DFT results

Crystal & Symmetry & Case & Theory & Volume [Å³/atom] \\
\hline
ZnSnSi2O7 & C2 & - & rigid-ion Morse (force field) & 11.5 \\
In3P2As & Cm & Cm order with 50% unlike pairs & GGA-PBEsol & 26.2 \\
Zn2V2Ta2O9 & P-3c1 & - & PBE+U & 11.7 \\
PbV2O6 & C2/m & +1.5% biaxial strain in the (001) plane & rev-vdW-DF2 & 14.6 \\